Calculated properties

Compound & Space group & System & Theory & Remark & Result \\
\hline
zinc-blende GeSi & - & platinum interstitial (Pt$_{\mathrm{i}}$), modeled as ordered, uncharged defects at 1E20/cm³ & PBEsol (partly with r2SCAN force constants) + T-matrix and Boltzmann transport & the same calculation in r2SCAN missed its lab check; may not be converged in the phonon mesh; from a small supercell, whose images affect the defect strongly; the real, disordered material conducts heat much less well; rough, as an atom is too loosely held to be harmonic & phonon thermal conductivity at 300 K including only the defect's force-constant perturbation and not its mass 53.7 W/m-K \\
4H-silicon carbide & P6$_3$mc, no. 186 & iron replacing carbon (Fe$_{\mathrm{C}}$), 4H, C_k site, q=+1, 1 unpaired e⁻, Fe displaced off the lattice site (interstitial adjacent to a vacancy), without carrier scattering, N$_d$ = 1×10²⁰ cm⁻³, isotropic average & HSE06 (partly with r2SCAN force constants) + T-matrix and Boltzmann transport & the same calculation in r2SCAN missed its lab check on dopants that give free carriers; the defect's scattering is probably a little low; leaves out scattering by the defect's spin or reorientation; may not be converged in the phonon mesh; from a small supercell, whose images affect the defect strongly & 300 K lattice thermal conductivity with phonon MFPs boundary-limited to 20 nm 22.5 W/m-K; 300 K lattice thermal conductivity with phonon MFPs boundary-limited to 100 nm 42.1 W/m-K; 300 K lattice thermal conductivity with phonon MFPs boundary-limited to 1000 nm 67.0 W/m-K \\
indium gallium zinc oxide & R3m, no. 160 & cerium replacing gallium (Ce$_{\mathrm{Ga}}$), ordered structure, charge state +1, phonon-carrier scattering neglected, defect concentration 1×10²⁰ cm⁻³, directionally averaged & PBEsol (partly with r2SCAN force constants) + T-matrix and Boltzmann transport & the same calculation in r2SCAN missed its lab check on dopants that give free carriers; the defect's scattering is probably a little low; the real, disordered material conducts heat much less well & lattice thermal conductivity at 300 K with defect scattering from force-constant changes only 19.9 W/m-K \\
monoclinic gallium oxide & - & cerium replacing gallium (Ce$_{\mathrm{Ga}}$), octahedral Ga site, +1 charge state, free-carrier scattering neglected, directionally averaged & r2SCAN + T-matrix and Boltzmann transport & this method missed its lab check on dopants that give free carriers; the defect's scattering is probably a little low & phononic thermal conductivity at 300 K with 1 × 10¹⁷ defects per cubic centimeter 18.7 W/m-K; lattice component of the thermal conductivity at 300 K with 1 × 10¹⁸ defects per cm³ 18.6 W/m-K; lattice thermal conductivity (LTC) with 1 × 10^19 defects/cm^3 at T = 300 K 17.5 W/m-K; κ$_{ph}$ (T = 300 K, N$_{def}$ = 1 × 10²⁰ cm⁻³) 13.0 W/m-K; κ$_{ph}$ (T = 300 K, n$_{def}$ = 1 × 10²¹ cm⁻³) 6.36 W/m-K \\
bixbyite indium oxide & Ia$\bar{3}$, no. 206 & phosphorus interstitial (P$_{\mathrm{i}}$), charge state +5, free-carrier scattering neglected & HSE06 (partly with r2SCAN force constants) + T-matrix and Boltzmann transport & the same calculation in r2SCAN missed its lab check on dopants that give free carriers; the defect's scattering is probably a little low; rough, as an atom is too loosely held to be harmonic & phononic thermal conductivity at 300 K with 1 × 10¹⁷ defects per cubic centimeter 12.7 W/m-K; lattice component of the thermal conductivity at 300 K with 1 × 10¹⁸ defects per cm³ 12.3 W/m-K; lattice thermal conductivity (LTC) with 1 × 10^19 defects/cm^3 at T = 300 K 9.99 W/m-K; κ$_{ph}$ (T = 300 K, N$_{def}$ = 1 × 10²⁰ cm⁻³) 5.30 W/m-K \\
monoclinic ZrO2 & P21/c & interstitial Ni, charge +2, no free-carrier scattering, 1e20 defects/cm³, axes a < b < c & r2SCAN + T-matrix and Boltzmann transport & this method missed its lab check on dopants that give free carriers; the defect's scattering is probably a little low; the host's anharmonic force constants fit less well than usual & κ$_L$ along a at 300 K 9.27 W/m-K; phonon thermal conductivity in the b direction at 300 K 10.8 W/m-K; lattice thermal conductivity κ$_L$ along c* at 300 K 8.19 W/m-K \\
wurtzite gallium nitride & P6$_3$mc, no. 186 & iron interstitial (Fe$_{\mathrm{i}}$), q = +3, S = 5/2, without phonon–carrier scattering, orientational average & PBEsol (partly with r2SCAN force constants) + T-matrix and Boltzmann transport & the same calculation in r2SCAN missed its lab check on dopants that give free carriers; the defect's scattering is probably a little low; leaves out scattering by the defect's spin or reorientation & phononic thermal conductivity at 300 K with 1 × 10¹⁷ defects per cubic centimeter 224 W/m-K; lattice component of the thermal conductivity at 300 K with 1 × 10¹⁸ defects per cm³ 218 W/m-K; lattice thermal conductivity (LTC) with 1 × 10^19 defects/cm^3 at T = 300 K 179 W/m-K; κ$_{ph}$ (T = 300 K, N$_{def}$ = 1 × 10²⁰ cm⁻³) 95.1 W/m-K; κ$_{ph}$ (T = 300 K, n$_{def}$ = 1 × 10²¹ cm⁻³) 38.7 W/m-K \\
zinc-blende gallium arsenide & - & nickel replacing gallium (Ni$_{\mathrm{Ga}}$), neutral charge state, spin moment 3 μ$_B$, defect density 1×10²⁰ cm⁻³ & r2SCAN + T-matrix and Boltzmann transport & this method missed its lab check; leaves out scattering by the defect's spin or reorientation & lattice thermal conductivity at 300 K with defect scattering from the mass difference only 42.0 W/m-K; lattice thermal conductivity at 300 K with defect scattering from force-constant changes only 36.1 W/m-K \\
wurtzite aluminum nitride & - & silver replacing aluminum (Ag$_{\mathrm{Al}}$), q = +1, S = 3/2, without phonon–carrier scattering, orientational average & PBEsol (partly with r2SCAN force constants) + T-matrix and Boltzmann transport & the same calculation in r2SCAN missed its lab check on dopants that give free carriers; the defect's scattering is probably a little low; leaves out scattering by the defect's spin or reorientation; from a small supercell, whose images affect the defect strongly & phononic thermal conductivity at 300 K with 1 × 10¹⁷ defects per cubic centimeter 310 W/m-K; lattice component of the thermal conductivity at 300 K with 1 × 10¹⁸ defects per cm³ 294 W/m-K; lattice thermal conductivity (LTC) with 1 × 10^19 defects/cm^3 at T = 300 K 236 W/m-K; κ$_{ph}$ (T = 300 K, N$_{def}$ = 1 × 10²⁰ cm⁻³) 113 W/m-K; κ$_{ph}$ (T = 300 K, n$_{def}$ = 1 × 10²¹ cm⁻³) 31.3 W/m-K \\
zinc-blende aluminum phosphide & - & tantalum replacing aluminum (Ta$_{\mathrm{Al}}$), charge state +2, free-carrier scattering neglected & HSE06 (partly with r2SCAN force constants) + T-matrix and Boltzmann transport & the same calculation in r2SCAN missed its lab check on dopants that give free carriers; the defect's scattering is probably a little low; from a small supercell, whose images affect the defect strongly & phononic thermal conductivity at 300 K with 1 × 10¹⁷ defects per cubic centimeter 104 W/m-K; lattice component of the thermal conductivity at 300 K with 1 × 10¹⁸ defects per cm³ 96.4 W/m-K; lattice thermal conductivity (LTC) with 1 × 10^19 defects/cm^3 at T = 300 K 72.2 W/m-K; κ$_{ph}$ (T = 300 K, N$_{def}$ = 1 × 10²⁰ cm⁻³) 32.0 W/m-K; κ$_{ph}$ (T = 300 K, n$_{def}$ = 1 × 10²¹ cm⁻³) 9.04 W/m-K \\
diamond (carbon) & - & substitutional iridium impurity (Ir$_{\mathrm{C}}$), 1×10²⁰ cm⁻³ of defects in the -1 charge state, neglecting phonon-carrier scattering & r2SCAN + T-matrix and Boltzmann transport & this method missed its lab check on dopants that give free carriers & 300 K lattice thermal conductivity with phonon MFPs boundary-limited to 20 nm 59.4 W/m-K; 300 K lattice thermal conductivity with phonon MFPs boundary-limited to 100 nm 147 W/m-K; 300 K lattice thermal conductivity with phonon MFPs boundary-limited to 1000 nm 240 W/m-K \\
wurtzite zinc oxide & - & iron interstitial (Fe$_{\mathrm{i}}$), charge state +3, 5 unpaired electrons, free-carrier scattering neglected, defect concentration 1 × 10²⁰ cm⁻³, directionally averaged & r2SCAN + T-matrix and Boltzmann transport & this method missed its lab check on dopants that give free carriers; the defect's scattering is probably a little low; leaves out scattering by the defect's spin or reorientation & 300 K lattice thermal conductivity with phonon MFPs boundary-limited to 20 nm 7.14 W/m-K; 300 K lattice thermal conductivity with phonon MFPs boundary-limited to 100 nm 10.8 W/m-K; 300 K lattice thermal conductivity with phonon MFPs boundary-limited to 1000 nm 14.7 W/m-K \\